First-principles data

DFT-PBEsol gives CNTiW (P4/mmm) a product of resistivity and electron mean free path along the c direction of 4.915 10⁻¹⁶ Ω m².